Calculated properties

Within r²SCAN+rVV10 with HSE06 band edges, GeSb$_{2}$Te$_{4}$(0001) (R-3m) on Zr$_{3}$GeO$_{8}$(001) (I-42m) is found to have a valence band step from Zr$_{3}$GeO$_{8}$ to GeSb$_{2}$Te$_{4}$ of 3.95 eV and a conduction band step from Zr$_{3}$GeO$_{8}$ to GeSb$_{2}$Te$_{4}$ of -1.54 eV.
Within r²SCAN+rVV10 with HSE06 band edges, ZnSiO$_{3}$(110) (C2/c) on La$_{2}$SiO$_{5}$(100) (P2$_{1}$/c) is found to have a valence band step from La$_{2}$SiO$_{5}$ to ZnSiO$_{3}$ of -0.847 eV and a conduction band step from La$_{2}$SiO$_{5}$ to ZnSiO$_{3}$ of -1.54 eV.
R-3c GaF3(10-14) on Pm-3m KTaO3(110) was studied in r²SCAN+rVV10 with HSE06 band edges, where its valence band step from KTaO$_{3}$ to GaF$_{3}$ equals -3.35 eV and its conduction band step from KTaO$_{3}$ to GaF$_{3}$ equals 0.981 eV.
LuNiSb(100) (F-43m) on Si(100) (Fd-3m), coincidence cell 2 was studied in r²SCAN+rVV10 with HSE06 band edges, where its valence band step from Si to LuNiSb equals 0.453 eV and its conduction band step from Si to LuNiSb equals -0.319 eV.
KF(100) (Fm-3m) on MoO$_{3}$(100) (Pnma) was studied in r²SCAN+rVV10 with HSE06 band edges, where its valence band step from MoO$_{3}$ to KF equals 1.60 eV and its conduction band step from MoO$_{3}$ to KF equals 6.80 eV.
Within r²SCAN+rVV10 with HSE06 band edges, indium antimonide (100)/barium hexafluorostannate (11-20) is found to have a valence band step from BaSnF$_{6}$ to InSb of 7.09 eV and a conduction band step from BaSnF$_{6}$ to InSb of -0.569 eV.
LaGaO$_{3}$(100) (Pnma) on CuInS$_{2}$(110) (I-42d) was studied in r²SCAN+rVV10 with HSE06 band edges, where its valence band step from CuInS$_{2}$ to LaGaO$_{3}$ equals -2.79 eV and its conduction band step from CuInS$_{2}$ to LaGaO$_{3}$ equals 1.53 eV.
Within r²SCAN+rVV10 with HSE06 band edges, Al$_{2}$O$_{3}$(01-12) (R-3c) on BaSi$_{2}$O$_{5}$(100) (Pnma) is found to have a valence band step from BaSi$_{2}$O$_{5}$ to Al$_{2}$O$_{3}$ of 1.15 eV and a conduction band step from BaSi$_{2}$O$_{5}$ to Al$_{2}$O$_{3}$ of 2.67 eV.
Within r²SCAN+rVV10 with HSE06 band edges, HfO$_{2}$(010) (Pbca) on Ga$_{2}$O$_{3}$(01-12) (R-3c) is found to have a valence band step from Ga$_{2}$O$_{3}$ to HfO$_{2}$ of 0.487 eV and a conduction band step from Ga$_{2}$O$_{3}$ to HfO$_{2}$ of 1.86 eV. In the lab, the interface of Ga2O3 with HfO2 shows a valence band offset of 0.5 eV (HfO2's edge is the higher, Ga2O3 is beta phase). In the lab, the interface of HfO2 with Ga2O3 (β) shows a conduction band offset of 1.3 eV (HfO2's edge is the higher, 298 K, 40 nm HfO2 film on Ga2O3, assuming HfO2 tunnelling mass 0.11, Fowler-Nordheim tunnelling).
ZnS(110) (F-43m) on KTbS$_{2}$(10-14) (R-3m), coincidence cell 2 was studied in r²SCAN+rVV10 with HSE06 band edges (remark: 4f levels left out), where its valence band step from KTbS$_{2}$ to ZnS equals -0.432 eV and its conduction band step from KTbS$_{2}$ to ZnS equals -0.168 eV.
Within r²SCAN+rVV10 with HSE06 band edges, CuI(10-10) (P6$_{3}$mc) on SrCaSi(001) (Pnma) is found to have a valence band step from SrCaSi to CuI of -1.42 eV and a conduction band step from SrCaSi to CuI of 0.331 eV.
Fd-3m Si(110) on Pnma LaGaO3(100), fit 2 was studied in r²SCAN+rVV10 with HSE06 band edges, where its valence band step from LaGaO$_{3}$ to Si equals 4.24 eV and its conduction band step from LaGaO$_{3}$ to Si equals -0.153 eV.